First-principles data

Q: What does PBE0-D3(BJ) on r2SCAN+rVV10 geometries give for the reaction Hf-O + H2S → Hf-SH + H-O of one molecule with one Hf-O bond in a-HfO2 (one bond chosen as representative, 2.48 Å long, coordination 7 O at the attacked Hf and 3 Hf at the leaving O, angles to the bond at that O 96° and 138°) (remark: a learned potential made the glass)?
A: The calculated band gap Eg at Γ of the pristine host (no molecule present) is 6.11 eV.

Task: estimate the PBE0-D3(BJ) on r2SCAN+rVV10 geometries result for the reaction Zn-O + H2 → Zn-H + H-O of one molecule with one Zn-O bond in a-InGaZnO4 (at one 1.99 Å bond picked for a low product, with the attacked Zn bonded to 4 O, and the leaving O to 1 Ga, 1 Zn and 1 In at angles of 100° and 116° to the bond) (remark: a learned potential made the glass).
Answer: calculated band gap Eg at Γ of the pristine host (no molecule present) 3.42 eV and calculated Eg(Γ) of the cell in the reactant complex 3.42 eV

Task: estimate the PBE0-D3(BJ) on r2SCAN+rVV10 geometries result for the reaction Si-O + H2O → Si-OH + H-O of one molecule with one Si-O bond in a-TiSi2O6 (for one 1.61 Å bond taken as typical, with O (linking 1 Si and 1 Ti at 139°) displaced from the attacked Si (4-fold coordinated by O)) (remark: a learned potential made the glass; the attacked bond doesn't fully break; a higher saddle may lie on the way).
Answer: calculated zone-centre energy gap of the cell at the reaction's saddle point 5.46 eV

Task: estimate the PBE0-D3(BJ) on r2SCAN+rVV10 geometries result for the reaction Ga-O + HBr → Ga-Br + H-O of one molecule with one Ga-O bond in a-Ga2O3 (one bond chosen as representative, 2.01 Å long, coordination 6 O at the attacked Ga and 3 Ga at the leaving O, angles to the bond at that O 112° and 136°) (remark: a learned potential made the glass; the molecule falls apart with no barrier).
Answer: calculated product-state energy gap of the cell at the Gamma point 4.12 eV

Q: What does PBE0-D3(BJ) on r2SCAN+rVV10 geometries give for the reaction Nb-O + HF → Nb-F + H-O of one molecule with one Nb-O bond in a-Nb2O5 (for one 1.79 Å Nb–O bond chosen for its low-energy transition state, attacked Nb coordinated by 6 O, leaving O by 2 Nb, Nb–O–Nb angle 144°) (remark: a learned potential made the glass; the molecule falls apart with no barrier; the attacked bond doesn't fully break)?
A: The calculated product-state energy gap of the cell at the Gamma point is 5.11 eV.

Task: estimate the r2SCAN+rVV10 result for the reaction W-O + HBr → W-Br + H-O of one molecule with one W-O bond in a-WO3 (site selected as typical, W–O distance 1.91 Å, first shell of 5 O for the attacked W and 2 W for the leaving O, W–O–W = 108°) (remark: a learned potential made the glass; its cells are open ones, with large voids; the attacked bond doesn't fully break).
Answer: calculated zone-centre energy gap of the cell at the reaction's saddle point 2.13 eV and calculated product-state energy gap of the cell at the Gamma point 1.73 eV

Q: What does PBE0-D3(BJ) on r2SCAN+rVV10 geometries give for the reaction Si-O + H2 → Si-H + H-O of one molecule with one Si-O bond in a-Hf2Si2O5N2 (single Si–O bond (1.61 Å) selected for a low-lying transition state, with the Si under attack coordinated by 3 O + 1 N and the leaving O coordinated by 1 Si + 1 Hf, angle to the bond 97°) (remark: a learned potential made the glass)?
A: The calculated band gap Eg at Γ of the pristine host (no molecule present) is 5.32 eV and the calculated Eg(Γ) of the cell in the reactant complex is 5.24 eV.

Q: What does r2SCAN+rVV10 give for the reaction Si-O + H2S → Si-SH + H-O of one molecule with one Si-O bond in organosilicate glass (SiCOH) with one methyl group to three Si (modelled as Si30C10O55H30) (at one 1.62 Å bond picked as typical, with the attacked Si bonded to 4 O, and the leaving O to 2 Si at an angle of 136° to the bond) (remark: the glass is a bond-switching model; the highest of 2 saddles)?
A: The calculated zone-centre energy gap of the cell at the reaction's saddle point is 4.96 eV.

Q: What does PBE0-D3(BJ) on r2SCAN+rVV10 geometries give for the reaction Sr-O + HF → Sr-F + H-O of one molecule with one Sr-O bond in a-SrTiO3 (at a representative 2.65 Å Sr–O bond, with the attacked Sr coordinated by 7 O, and the leaving O by 1 Ti and 3 Sr at 101°, 116° and 125° to that bond) (remark: a learned potential made the glass; the molecule falls apart with no barrier)?
A: The calculated product-state energy gap of the cell at the Gamma point is 5.27 eV.

Q: What does r2SCAN+rVV10 give for the reaction Ge-S + HBr → Ge-Br + H-S of one molecule with one Ge-S bond in amorphous GeS2 (at one 2.14 Å bond picked for a low product, with the attacked Ge bonded to 3 S, and the leaving S to 2 Ge at an angle of 104° to the bond) (remark: a learned potential made the glass)?
A: The calculated band gap Eg at Γ of the pristine host (no molecule present) is 1.50 eV.

Q: What does PBE0-D3(BJ) on r2SCAN+rVV10 geometries give for the reaction Si-H + NH3 → Si-NH2 + H2 of one molecule with one Si-H bond in hydrogenated amorphous silicon, with 10% H (modelled as H12Si108) (at one 1.51 Å bond picked for a low product, with the attacked Si bonded to 1 H and 3 Si, and the leaving H to 1 Si) (remark: a learned potential made the glass; the highest of 2 saddles)?
A: The calculated zone-centre energy gap of the cell at the reaction's saddle point is 1.98 eV.

Q: What does PBE0-D3(BJ) on r2SCAN+rVV10 geometries give for the reaction Ge-Se + H2O → Ge-OH + H-Se of one molecule with one Ge-Se bond in a-GeSe (for a representative 2.37 Å Ge–Se bond, attacked Ge coordinated by 2 Se and 2 Ge, leaving Se by 2 Ge, Ge–Se–Ge angle 107°) (remark: a learned potential made the glass; the highest of 2 saddles)?
A: The calculated zone-centre energy gap of the cell at the reaction's saddle point is 1.89 eV.

Task: estimate the PBE0-D3(BJ) on r2SCAN+rVV10 geometries result for the reaction Al-O + H2 → Al-H + H-O of one molecule with one Al-O bond in amorphous Al3O3N (at one 1.74 Å bond picked for a low transition state, with the attacked Al bonded to 3 O and 1 N, and the leaving O to 3 Al at angles of 117° and 126° to the bond) (remark: a learned potential made the glass; the attacked bond doesn't fully break).
Answer: calculated zone-centre energy gap of the cell at the reaction's saddle point 5.66 eV and calculated product-state energy gap of the cell at the Gamma point 5.44 eV

Task: estimate the PBE0-D3(BJ) on r2SCAN+rVV10 geometries result for the reaction Sn-O + CH3OH → Sn-OCH3 + H-O of one molecule with one Sn-O bond in a-SnO2 (for one 1.93 Å Sn–O bond chosen for its low-energy transition state, attacked Sn coordinated by 5 O, leaving O by 2 Sn, Sn–O–Sn angle 141°) (remark: a learned potential made the glass; the attacked bond doesn't fully break).
Answer: calculated zone-centre energy gap of the cell at the reaction's saddle point 3.29 eV and calculated product-state energy gap of the cell at the Gamma point 3.15 eV

Task: estimate the PBE0-D3(BJ) on r2SCAN+rVV10 geometries result for the reaction Si-O + HCl → Si-Cl + H-O of one molecule with one Si-O bond in a-MgSiO3 (for cleavage of one typical Si–O bond of length 1.73 Å, Si center bound to 4 O, departing O bound to 2 Si and 1 Mg, angles at O of 120° and 132° to the bond) (remark: a learned potential made the glass; the molecule falls apart with no barrier).
Answer: calculated product-state energy gap of the cell at the Gamma point 6.24 eV

Q: What does PBE0-D3(BJ) on r2SCAN+rVV10 geometries give for the reaction Si-O + HBr → Si-Br + H-O of one molecule with one Si-O bond in H-free a-SiO_xC_y with 9 at.% C (cell composition Si42C10O64) (for one 1.65 Å Si–O bond selected for low transition-state energy, attacked Si coordinated by 3 O and 1 C, leaving O by 2 Si, Si–O–Si angle 92°) (remark: the glass is a bond-switching model; the highest of 2 saddles)?
A: The calculated zone-centre energy gap of the cell at the reaction's saddle point is 5.44 eV.

Task: estimate the PBE0-D3(BJ) on r2SCAN+rVV10 geometries result for the reaction As-As + HCl → As-Cl + H-As of one molecule with one As-As bond in a-As2Se3 (at one typical 2.48 Å bond, attacked As bonded to 2 Se and 1 As, leaving As bonded to 2 Se and 1 As at 97° and 102° to the bond) (remark: a learned potential made the glass; the attacked bond doesn't fully break).
Answer: calculated zone-centre energy gap of the cell at the reaction's saddle point 2.25 eV and calculated product-state energy gap of the cell at the Gamma point 2.52 eV

Task: estimate the PBE0-D3(BJ) on r2SCAN+rVV10 geometries result for the reaction C=C + HBr → C(Br)-CH of one molecule with one C=C bond in a-C:H (36 at.% H, C96H54) (typical C=C site, d = 1.32 Å, attacked C bonded to 3 C, opposite C bonded to 3 C at 116° and 126° to the C=C bond) (remark: the glass is a bond-switching model).
Answer: calculated band gap Eg at Γ of the pristine host (no molecule present) 3.52 eV, calculated Eg(Γ) of the cell in the reactant complex 3.38 eV, calculated zone-centre energy gap of the cell at the reaction's saddle point 3.33 eV and calculated product-state energy gap of the cell at the Gamma point 3.41 eV

Q: What does PBE0-D3(BJ) on r2SCAN+rVV10 geometries give for the reaction Si-O + CH3OH → Si-OCH3 + H-O of one molecule with one Si-O bond in BPSG oxide with atomic ratios B/Si = 3/14 and P/Si = 2/14 (simulation cell Si28B6P4O75) (site selected as typical, Si–O distance 1.61 Å, first shell of 4 O for the attacked Si and 2 Si for the leaving O, Si–O–Si = 137°) (remark: the glass is a bond-switching model; the highest of 2 saddles)?
A: The calculated zone-centre energy gap of the cell at the reaction's saddle point is 7.60 eV.

Task: estimate the PBE0-D3(BJ) on r2SCAN+rVV10 geometries result for the reaction Si-H + CH3OH → Si-OCH3 + H2 of one molecule with one Si-H bond in a-SiC:H with 42 at.% H (modeled as Si40C44H60) (at one Si–H bond of length 1.49 Å chosen for a low saddle-point energy, with nearest neighbours 1 H and 3 C for the attacked atom and 1 Si for the leaving atom) (remark: the glass is a bond-switching model).
Answer: calculated band gap Eg at Γ of the pristine host (no molecule present) 4.32 eV, calculated Eg(Γ) of the cell in the reactant complex 4.33 eV, calculated zone-centre energy gap of the cell at the reaction's saddle point 4.30 eV and calculated product-state energy gap of the cell at the Gamma point 4.31 eV

Q: What does PBE0-D3(BJ) on r2SCAN+rVV10 geometries give for the reaction Si-O + HBr → Si-Br + H-O of one molecule with one Si-O bond in a-Si4O5N2 (for one 1.62 Å Si–O bond selected for low transition-state energy, attacked Si coordinated by 2 O and 2 N, leaving O by 2 Si, Si–O–Si angle 132°) (remark: a learned potential made the glass)?
A: The calculated band gap Eg at Γ of the pristine host (no molecule present) is 6.73 eV and the calculated Eg(Γ) of the cell in the reactant complex is 6.70 eV.

Task: estimate the PBE0-D3(BJ) on r2SCAN+rVV10 geometries result for the reaction Sn-O + HF → Sn-F + H-O of one molecule with one Sn-O bond in a-ZnSnO3 (at a representative 2.08 Å Sn–O bond, with the attacked Sn coordinated by 6 O, and the leaving O by 2 Zn and 2 Sn at 100°, 102° and 129° to that bond) (remark: a learned potential made the glass).
Answer: calculated band gap Eg at Γ of the pristine host (no molecule present) 3.13 eV

Task: estimate the PBE0-D3(BJ) on r2SCAN+rVV10 geometries result for the reaction La-O + HBr → La-Br + H-O of one molecule with one La-O bond in a-La2Si2O7 (one site picked for a low TS, d(La–O) = 2.4 Å, CN(attacked La) = 9 O, CN(leaving O) = 1 Si + 2 La, angles to the bond at O = 103°, 134°) (remark: a learned potential made the glass; the molecule falls apart with no barrier; the attacked bond doesn't fully break).
Answer: calculated product-state energy gap of the cell at the Gamma point 6.69 eV

Task: estimate the PBE0-D3(BJ) on r2SCAN+rVV10 geometries result for the reaction In-O + NH3 → In-NH2 + H-O of one molecule with one In-O bond in a-In2O3 (one reaction site selected for a low transition state, bond length 2.1 Å, 5 O on the attacked In, 4 In on the leaving O, angles to that bond at O of 109°, 122° and 123°) (remark: a learned potential made the glass; leaves out any barrier to the bond's final parting).
Answer: calculated zone-centre energy gap of the cell at the reaction's saddle point 2.92 eV